Calculated properties

compound; case; functional; remark; surface stress along the 5.18 Å cell edge (tensile positive) [N/m]; surface stress f⊥ (perpendicular to the 5.18 Å cell edge, positive for tension) [N/m]; magnitude of the surface stress fxy (x along the 5.18 Å cell edge) [N/m]
unsupported (-101) nanosheet comprising 8 cationic layers of m-HfO2 (P21/c); H2O uptake: 2 per 35 Å² per face; r²SCAN+rVV10; not checked against measurements; 0.68; 1.29; 0.01